## marcasite-type FeSe2 in Pnnm, +1% biaxial strain in the (010) plane
HSE06 results
calculated minimum direct band gap: 2.182 eV

## Ba2RuH6 in Fm-3m
WC results
softest optical mode frequency at q = 0 (negative if unstable): 100.6 cm^-1

## ordered AuCd0.5Zn0.5 in P4/mmm
r²SCAN results
remark: without LO-TO splitting
ω_max(Γ): 151 cm^-1

## Mg3ZrSc2Pd6 in Immm
PBEsol results
Debye temperature from elastic constants: 290.4 K

## In2Sn in C2/m
LDA results
E_form: 0.0 eV atom⁻¹

## Rb2TiCl2Br4 in C2/m
LDA results
remark: doubtful
effective mass of electrons: 2.21 m₀

## Pt3VSe2Te6 in P3m1
r2SCAN+rVV10 results
density of states N(E) averaged over approximately E_F ± 0.4 eV: 0.497 states/eV per atom
spin polarization ratio near the Fermi energy: 21.88 %
maximum site-projected spin moment: 1.752 μ_B

## LiLa2CuO2Se2 in P-4m2
MACE-MPA-0 (machine-learned potential) results
atomic volume: 19 Å3/atom

## SnSi2 in I-4m2, +2% isotropic strain within the (001) plane
PBEsol results
strain energy: 6.713 meV atom⁻¹
average in-plane stress (σ_xx + σ_yy)/2 (tensile > 0): 2.221 GPa

## Mg3Y2Hf in P4/mmm
HISS+SOC results
density of states N(E) averaged over approximately E_F ± 0.2 eV: 0.460 states/eV per atom

## PtPdNi4 in F-43m
r²SCAN results
density of states N(E) averaged over approximately E_F ± 0.4 eV: 1.346 states/eV per atom
spin polarization ratio near the Fermi energy: -75.59 %
maximum site-projected spin moment: 0.796 μ_B

## WPt2 in I4/mmm
mTASK results
calculated electronic band gap: 0.0 eV

## K4H4TeSSe2 in Cm
r2SCAN+D3(BJ)-ATM+SOC results
orientationally averaged effective hole mass (harmonic average): 0.912 m₀

## Sn5PbAs6 in Cm
rVV10 results
B_0: 34 GPa

## ordered CdS0.4Te0.6 in I-4m2
PET-OMAD-S (machine-learned potential) results
B_0: 47 GPa

## AgPSe in Pnma
r²SCAN results
E_form: -0.1 eV atom⁻¹

## SnSi5 in P2/m
LDA results
remark: without LO-TO splitting
ω_max(Γ): 495 cm^-1

## LaYV2O8 in I-4m2
LDA results
remark: doubtful
orientationally averaged effective hole mass (harmonic average): 1.434 m₀

## BaPdNiSi in R3m
MACE-MPA-0 (machine-learned potential) results
E_form: -0.5 eV atom⁻¹

## Co2Si in Fm-3m, +1% isotropic strain within the (001) plane
HSE06 results
density of states N(E) averaged over approximately E_F ± 0.2 eV: 0.517 states/eV per atom
spin polarization ratio near the Fermi energy: -68.58 %
maximum site-projected spin moment: 0.772 μ_B
strain energy: 2.273 meV atom⁻¹
average in-plane stress (σ_xx + σ_yy)/2 (tensile > 0): 2.960 GPa

## Rb2TlI3 in Immm, -1.5% biaxial strain in the (001) plane
r²SCAN results
remark: without LO-TO splitting
ω_max(Γ): 97 cm^-1

## TaSn in P6/mmm
TPSS results
E_form: 0.0 eV atom⁻¹

## CaLaPdZn in Amm2
r²SCAN results
atomic volume: 26 Å3/atom

## PdAuCuIn in Pmmm
HSE06 results
density of states N(E) averaged over approximately E_F ± 0.2 eV: 0.308 states/eV per atom
avg. Fermi velocity v_F: 8.969 10⁵ m/s